1. clean a-InGaZnO4 slab, surface O atom (bonded to Ga, Zn and In, and to Sn of the adsorbate; 1.7 Å below the adsorbate-free surface's top heavy atom) beside intact adsorbed Sn(NMe2)4, coverage 0.86 per nm²: r2SCAN+rVV10 (remark: one small patch, and a learned potential made the glass) d_O-Ga 1.96 Å, d_O-Zn 1.99 Å, d_O-In 2.27 Å, distance from surface O to the bonded Sn atom of the adsorbate 2.28 Å
2. hydroxylated (001) surface of anatase TiO2 with 4.7 terminal OH groups per nm², surface O atom (bonded to Ti, and to Ti of the adsorbate; level with the adsorbate-free surface's top heavy atom) beside the adsorbed product of the step O-Ti(NMe2)3* + H2O → O-Ti(NMe2)2(OH)* + HNMe2 (earlier: Ti(NMe2)4 binds at O-H and loses NMe2 as HNMe2), coverage 0.78 per nm²: r2SCAN on r2SCAN+rVV10 geometries (remark: the real surface's full reconstruction is left out; the product may have lower forms) Bader atomic charge q(O) in the electronic ground state -1.09 e, final-state Bader charge of O, including the core-hole charge -0.69 e
3. gas-phase dissociation Ge(vinyl)2 → Ge(vinyl) + C2H3: ωB97M-V//ωB97X-D3(BJ) (remark: not checked against measurements) bond cleavage energy at 0 K 3.23 eV
4. otherwise saturated H/Si(001)-(2×1) surface, reaction CH2CH(CH3)2* → H* + CH2C(CH3)2(g) (β-hydride elimination; the group's β H atom goes to the Si atom that bore the alkyl) at the two atoms of one dimer (Si-CH2CH(CH3)2 and Si-H), 2.36 nm² cell: HSE06-D3(BJ)//r2SCAN+rVV10 (remark: its k-points omit Γ, so the gap may be too wide) theoretical HOMO–LUMO gap of the thin slab before reaction (including surface states) 2.41 eV, ε_HOMO of the starting slab relative to the vacuum level -5.51 eV, lowest unoccupied eigenvalue of the slab prior to the step (E_vac = 0) -3.10 eV, theoretical E_LUMO − E_HOMO of the thin slab in the TS configuration (surface states counted) 1.56 eV, theoretical band gap of the thin slab after the reaction step (surface states included, any gas-phase product removed) 2.41 eV, highest occupied level of the slab relative to the vacuum level after the reaction and removal of any gaseous product -5.63 eV
5. MoNiP (molybdenum nickel phosphide) (P-62m), r2SCAN structure: r2SCAN + spin-orbit coupling + Boltzmann transport with a constant relaxation time (remark: the same calculation in r2SCAN missed its lab check on Hall coefficients for a constant mean free path) normal Hall coefficient at 295 K (low field along a, negative for n-type conduction) -10.3 ×10⁻¹⁰ m³/C, ordinary Hall resistivity per unit field ρH/B at 295 K for weak B along c (negative for electron-like conduction) -10.3 ×10⁻¹⁰ m³/C, ordinary RH at 295 K (low-field limit, directional average, negative if electron-like) -10.3 ×10⁻¹⁰ m³/C
6. Ga2O3 in the amorphous state, O atom (bonded to 3 Ga at 1.84 to 1.91 Å) (the lower in coupling of 2 such), defect-free, quenched sample 1: LAK on r2SCAN geometries (remark: such values missed their lab check; a learned potential made the glass) ¹⁷O quadrupolar coupling constant C_Q 4.26 MHz
7. a-InGaZnO (In:Ga:Zn = 2:2:1), O atom (neighbours Zn at 1.94 Å (which has 4 O), Ga at 1.98 Å (5 O), Ga at 2.00 Å (5 O), In at 2.36 Å (6 O)), defect-free, quenched sample 4, 1 eV broadening, energy scale calibrated to ZnO's measured peak: LAK with a full core hole on r2SCAN geometries (remark: not checked against measurements; a learned potential made the glass) cross-section at the top of the only O K-edge NEXAFS peak 1.71 Mb
8. polar orthorhombic (space group No. 29) HfO2 with Sn on 3.12% of cation sites and uncompensated V_O on 1.56% of the O sublattice, stress-free, one quasi-random Hf31SnO63 cell, uniform polarization reversal with the polar and spacer layers swapping roles: HSE06 on r2SCAN+rVV10 geometries (remark: another path to the same state is lower) theoretical VBM–CBM gap (at the transition state) 4.2 eV
9. gas-phase dissociative electron attachment e⁻ + GeH3(vinyl) → GeH2(vinyl) + H⁻: r2SCAN-D4//ωB97X-D3(BJ) (remark: not checked against measurements) thermochemical threshold Eth(0 K) 2.68 eV
10. Hf0.5Zr0.5O2, polar orthorhombic phase (Pca21), (101) film at +1% biaxial strain, one quasi-random Hf16Zr16O64 cell: DFT-LDA (remark: not checked against measurements) cell parameter a 5.199 Å, b-axis lattice parameter 5.047 Å, cell parameter c 5.018 Å
11. a free-standing (111) film of 5 cation layers cut from polar orthorhombic (Pca21) Hf0.5Zr0.5O2, polar axis c, Hf and Zr in alternate planes, in-plane lattice relaxed, with areas as cut, with 1 × (OH⁻ added on the positive face and H⁺ added on the negative face) per 45 Å² cell: LDA on r2SCAN+rVV10 geometries (remark: not checked against measurements; sensitive to the arrangement of H) vacuum level difference between the polar faces (positive minus negative) 0.10 eV
12. densified form of amorphous SiO2, one Xe atom, at one cell's lowest site, centred 2.41 Å from the nearest atom of the undisturbed glass, closest contact Xe to O 2.92 Å, at rest: r2SCAN+rVV10 (remark: the glass is a bond-switching model) Xe Bader charge 0.06 e, displacement of the most displaced atom of the amorphous host 0.51 Å, strain energy of the glass network 0.54 eV
13. amorphous Si3N4, surface groups: 4.3 NH2/nm² + 4.3 NH/nm², tetrakis(dimethylamido)hafnium adsorbed on a full inhibitor layer of butyltrihydroxysilane (bound by Si(nBu)(OH)3 + NH2* → SiC4H11O3* + NH3; 3.4 per nm²), 1.16 nm² cell: transition-state theory on HSE06-D3(BJ)//r2SCAN+rVV10 (remark: not checked against measurements; one patch of a glass that a learned potential made; the slab has a lower form; with estimated vibrations) Arrhenius parameter Ea of molecular desorption at 250 °C 0.67 eV, log10 k_des (k_des in s⁻¹) for desorption of the intact molecule at 150 °C 11.1, log10 k_des (k_des in s⁻¹) for desorption of the intact molecule at 250 °C 12.7
14. V/N co-substituted polar orthorhombic Hf0.5Zr0.5O2, V at 12.5% of the cation sublattice and N at 6.25% of the anion sublattice, stress-free, one quasi-random Hf14Zr14V4O60N4 cell: r2SCAN+rVV10 mean Bader net atomic charge on vanadium 2.19 e, mean Bader net atomic charge on hafnium 2.72 e, mean Bader net atomic charge on zirconium 2.68 e, mean Bader net atomic charge on oxygen -1.33 e, mean Bader net atomic charge on nitrogen -1.20 e
15. clean (0001) surface of cobalt, surface Co atom (bonded to 9 Co, and to 2 C of the adsorbate; 0.1 Å above the adsorbate-free surface's top heavy atom; one of 2 alike) beside reacted thiophene (rearranged), coverage 1.19 per nm²: PBEsol ΔSCF on r2SCAN+rVV10 geometries (remark: its lab check passed, but had no case like this; its calibration, in a metal, may not carry over; other products may be lower; about the mean of a spin-split line) Co 2p3/2 core-level binding energy (CLBE, Fermi-level reference, aligned to one measured peak) 778.32 eV
16. 3C-SiC (F-43m) with Bi on 1.56% of the C sites (7.6×10²⁰ cm⁻³), periodic array of neutral dopants, at the undoped r2SCAN lattice, no spin-orbit coupling: r2SCAN meta-GGA (remark: not checked against measurements; the valence band edge is ill-defined) theoretical average energy of the dopant-induced band in the gap above Ev 0.38 eV, theoretical lower edge of the impurity band (IB) in the bandgap relative to EV 0.19 eV, theoretical high-energy edge of the impurity band in the forbidden gap, measured from the top of the valence band 0.55 eV, fractional occupancy f of the in-gap impurity band 100 %, Bi site-projected character of the impurity band (IB) within the bandgap 26 %, percentage of the dopant-induced band in the gap residing on the atoms next to bismuth 13 %
17. Ru (P63/mmc), step running along the [0001] direction on the (10-10) facet, unreconstructed, terrace ending in a close pair of planes, one layer high, from the vicinal (4-1-30) surface with terraces 9.4 Å wide, lowest-energy edge termination in PBEsol, whose least coordinated atom is Ru with 7 neighbours: LDA on rescaled PBEsol geometries (remark: such dipoles came out smaller than the few measured ones) step dipole per period along the edge (positive values lower the work function) 0.222 D
18. the Σ5 (430)/(100)[001] asymmetric tilt grain boundary in bcc W: PBEsol + spin-orbit coupling + Landauer transport (remark: the same calculation in r2SCAN missed its lab check) specific resistance 1.55 fΩ m², mean electron reflectivity seen from the (430) grain 53.6 %, mean electron reflectivity seen from the (100) grain 56.4 %, conductance per area from the Landauer formula 0.3554 ×10¹⁵ S/m²
19. amorphous HfO2 film surface with an areal OH density of 6.7/nm², HfCl4 adsorbed on a full inhibitor layer of butylphosphonic acid (bound by BuPO3H2 + OH* → PC4H10O3* + H2O; 3.3 per nm²), 1.19 nm² cell, gas at 10 Pa: transition-state theory on HSE06-D3(BJ)//r2SCAN+rVV10 (remark: not checked against measurements; it binds more strongly between the inhibitors; one patch of a glass that a learned potential made; rates may be too high at low temperature; with estimated vibrations) base-10 logarithm of the equilibrium fractional coverage of the intact adsorbate at 250 °C, without reactions -0.9
20. AlN(0001) with 3/4 ML NH2 and 1/4 ML NH3 on the top-layer Al atoms, trimethoxy(propyl)silane adsorbed, 1.00 nm² cell: r2SCAN+rVV10 (remark: the polar slab has an unscreened field) change in surface dipole moment per simulation cell upon adsorption (positive when its positive end faces outward) 0.09 e Å, ZPE correction to E_ads 0.02 eV, harmonic ΔS of adsorption at 250 °C and 1 bar -195 J/(mol K)
21. an isolated pair of neutral Ru and Pt atoms, lowest electronic state found, classical scattering by the repulsive part of the potential, by centre-of-mass energy: scalar-relativistic r2SCAN (remark: not checked against measurements) MTCS at 100 eV 4.97 Å², MTCS at 300 eV 3.36 Å², MTCS at 1000 eV 2.02 Å², MTCS at 3000 eV 1.14 Å²
22. gas-phase reaction Cu(dmap)2 + H2 → CuH(dmap) + Hdmap, dmap: 1-dimethylamino-2-propoxo: r2SCAN-D4//PBE0-D3(BJ) (remark: not checked against measurements; the saddle lies below the separated products; oxidative addition wasn't searched) ΔH‡ (298 K), one step, relative to separated reactants 96.8 kJ mol⁻¹
23. Al2O3(0001) (α phase, clean surface), ordered monolayer of the amine C4H11N (R-NH2 → RNH2*, R = butyl), 3.41 molecules per nm², 2 per cell: rev-vdW-DF2 (remark: this kind of calculation missed its lab check; such changes were mostly too negative) coating-induced vacuum level shift without band bending -2.27 eV
24. reaction Ni(tmeda)Cl2* → Ni(tmeda)Cl* + Cl* on Ni-terminated δ-Ni2Si(100) (axes b < a < c), tmeda: tetramethylethylenediamine: rev-vdW-DF2 dTS(Ni-Cl), breaking bond 3.02 Å, TS imaginary mode frequency with a frozen slab (absolute value) 45 cm^-1, net atomic Bader charges summed over the adsorbate in the transition state -0.24 e, zero-point energy correction to the forward activation energy -0.04 eV
25. gaseous WOCl4(NHMe2), name: tetrachloro(dimethylamine)oxotungsten: B2GP-PLYP-D3(BJ)//ωB97X-D3(BJ) (remark: not checked against measurements) vertical ionization potential 10.60 eV, adiabatic ionization energy (AIE) with the cation as a loose complex of fragments 8.84 eV, VEA 2.86 eV, adiabatic electron affinity (EA_a) 3.15 eV, vertical electron detachment energy of the anion 3.31 eV
26. Ne + P system (two neutral atoms in free space), lowest electronic state found, relative to the separate atoms: scalar-relativistic PBE0 (remark: not checked against measurements) interaction potential at an internuclear distance of 0.35 Å 996.2 eV, interaction potential at an internuclear distance of 0.4 Å 718.4 eV, interaction potential at an internuclear distance of 0.45 Å 539.3 eV, interaction potential at an internuclear distance of 0.5 Å 419.9 eV, interaction potential at an internuclear distance of 0.6 Å 260.3 eV, interaction potential at an internuclear distance of 0.7 Å 149.5 eV
27. cleavage of bromine from surface-bound SiBr4, with SiBr3 and Br both staying adsorbed, on NbSi2(10-12) terminated by silicon: harmonic transition-state theory on RPBE//rev-vdW-DF2 log10 of the site-normalized backward rate constant in s⁻¹ at unit coverages, 300 °C -0.9, log₁₀ of the surface reaction probability per collision from the gas phase at 300 °C -11.5
28. Si30C10O55H30 model of organosilicate glass (SiCOH) with a methyl-to-silicon ratio of 1:3, one NO molecule, at one cell's bottleneck, centred 1.45 Å from the nearest atom of the undisturbed glass, closest contact N to H 2.37 Å: transition-state theory on r2SCAN+rVV10 (remark: not checked against measurements; the glass is a bond-switching model; the search can miss sites where the gas takes an electron or reacts; uncertain by an order of magnitude or more; a real film may be far more permeable) log10 permeability coefficient (mol m⁻¹ s⁻¹ Pa⁻¹) for that cell at 25 °C, dilute gas -21.5, log10 permeability coefficient (mol m⁻¹ s⁻¹ Pa⁻¹) for that cell at 200 °C, dilute gas -19.1, log10 permeability coefficient (mol m⁻¹ s⁻¹ Pa⁻¹) for that cell at 400 °C, dilute gas -17.8
29. extra Zn atom in densified amorphous SiO2, charge 0, mean over cells' lowest sites: r2SCAN meta-GGA (remark: the glass is a bond-switching model) Bader charge on the Zn atom 0.47 e, net spin magnetization 0 μ_B
30. rutile TiO2 with 1 Ti replaced by Pb and 1 oxygen vacancy in a supercell of 12 formula units, lowest arrangement found, stress-free, space group Pm, the ideal rutile cell's axes a ≤ b, single domain at 0 K and fixed strain: DFT-LDA (remark: the same calculation in r2SCAN+rVV10 missed its lab check; the rutile cell is partly reconstructed; the rutile cell can't hold a distortion that may lower it; the cell is polar, so this may be a frozen ferroelectric's response; undoped rutile TiO2 comes out much too soft) dielectric constant along c between fields of ±1 MV/cm 183, dielectric polarization induced by a c-axis bias of 1 MV/cm of the stiffer polarity 15.12 μC cm⁻², stored energy density U for a 1 MV/cm field in the less polarizable sense of the c axis 6.72 J/cm³, electric polarisation induced by a 1 MV/cm field in the more polarisable sense of the c axis 17.10 μC cm⁻², stored energy density W at E = 1 MV/cm (E ∥ c, softer sense) 6.27 J/cm³
31. ZnO (P63mc) with Y on 2.78% of the Zn sites (1.2×10²¹ cm⁻³), periodic array of neutral dopants, at the undoped r2SCAN lattice, no spin-orbit coupling: HSE06 on r2SCAN geometries (remark: not checked against measurements) electron Fermi energy (EF − Ec) from the unperturbed host band structure at the same carrier concentration 1.175 eV, rigid-band density of states at the Fermi level of the undoped host at the same electron concentration 1.9e+21 per eV per cm³
32. gaseous GaH2(OH2)⁺, singlet, cation of: aquadihydridogallium: ωB97X-D3(BJ) Hirshfeld charge of the gallium atom 0.72 e, Hirshfeld atomic charge of each terminal H bound to the Ga centre -0.04 e, Hirshfeld charge on the aqua ligand 0.36 e